Simulation summary

Within DFT (LDA), Hf0.5Zr0.5O2 in space group Pca2₁ (No. 29) (polar-phase (101) in-plane lattice, ε∥ = +1%, this phase in its lowest-energy epitaxial orientation, single quasirandom Hf16Zr16O64 supercell) (remark: not checked against measurements) is found to have an energy relative to the polar Pca21 film of 0.3 meV per formula unit.